Calculated properties

LDA run on MnRhP4(110) slab (P2/m), 9.7 Å film finished: magnetization M = 0.07 Bohr magnetons per atom
HSE03 run on Na5Ag3Se4 (P-43m) finished: calculated energy band gap = 1.36 eV